Calculated properties

amorphous HfO₂ with 6.7 OH/nm², reaction [C4H9S]* + HfCp(OMe)3 → OMe* + [C4H9S]Hf(C5H5)(OMe)2 (HfCp(OMe)3 = (cyclopentadienyl)trimethoxohafnium) at a full inhibitor layer of butanethiol (bound by BuSH + OH* → C4H9S* + H2O; 3.3 per nm²), simulation cell cross-section 1.19 nm² by rev-vdW-DF2//r²SCAN+rVV10 (remark: not checked against measurements; in the adsorbed product the ligand only bridges to the surface; one patch of a glass that a learned potential made) -> reaction energy from the separated reactants to the adsorbed products -0.22 eV
amorphous SiO₂ with 4.1 OH/nm², reaction AlH3(NMe3) → AlH3* + NMe3 (AlH3(NMe3) = trihydrido(trimethylamine)aluminium), 1.45 nm² slab cell, gas phase at 10 Pa by transition-state theory on rev-vdW-DF2//r²SCAN+rVV10 (remark: this method missed its lab check on sticking probabilities; one patch of a glass that a learned potential made; the saddle may be that of another motion; the slab has a lower form) -> log10(k/s⁻¹) from the adsorbed state at 250 °C 4.9
bare TiN(100), reaction MoCl5 → MoCl4* + Cl* at a full inhibitor layer of methanesulfonic acid (bound by MeSO3H → CH3SO3* + ½ H2; 5.6 per nm²), less one molecule per cell,, 1.78 nm² cell, gas at 10 Pa by transition-state theory on rev-vdW-DF2//r²SCAN+rVV10 (remark: not checked against measurements; each molecule is taken to wait as the bound ion; from a constrained structure, not a true saddle; the adsorbed precursor is ionized, so this holds only at about one per cell; with estimated vibrations) -> Arrhenius activation energy for reaction from the adsorbed state (400 °C) 0.46 eV, log10(k/s⁻¹) from the adsorbed state at 400 °C 7.3, log10 of the forward turnover frequency in s⁻¹ at 400 °C, neglecting the reverse reaction 1.7
clean (0001) surface of ruthenium, TiBr4 adsorbed on a full inhibitor layer of (dimethylamino)trimethylsilane (bound by SiMe3(NMe2) → SiC5H14N* + ½ H2; 1.9 per nm²), less one molecule per cell,, 1.57 nm² slab cell, gas phase at 10 Pa by transition-state theory on r²SCAN+rVV10 (remark: not checked against measurements; with estimated vibrations) -> log10(θ) at adsorption-desorption equilibrium for the intact molecule, 400 °C, reactions ignored 0.0
clean (110) surface of tungsten, reaction [C8H17S]* + Mo(CO)6 → [C8H17S]Mo(CO)5* + CO at a full inhibitor layer of 1-octanethiol (bound by OctSH → C8H17S* + ½ H2; 6.1 per nm²), 1.48 nm² slab cell, gas phase at 10 Pa by transition-state theory on optB88-vdW//r²SCAN+rVV10 (remark: not checked against measurements; from a constrained structure, not a true saddle; with estimated vibrations) -> Arrhenius activation energy for reaction from the adsorbed state (250 °C) 5.11 eV, log10(k/s⁻¹) from the adsorbed state at 250 °C -39.2, base-10 logarithm of the reactive sticking coefficient, 250 °C -52.8
bare Cu(111), reaction [C5H9O2]* + Ru(tmm)(CO)3 → [C5H9O2]Ru(tmm)(CO)2* + CO (Ru(tmm)(CO)3 = tricarbonyl(trimethylenemethane)ruthenium) at a full inhibitor layer of pivalic acid (bound by tBuCOOH → C5H9O2* + ½ H2; 3.4 per nm²), 1.48 nm² cell, gas at 10 Pa by transition-state theory on r²SCAN+rVV10 (remark: not checked against measurements; a higher saddle may lie on the way; an unconfirmed saddle; with estimated vibrations) -> log₁₀ of the Arrhenius prefactor for the surface reaction starting from the adsorbed state, in s⁻¹, at 250 °C 12.6, log10(k/s⁻¹) from the adsorbed state at 250 °C -13.5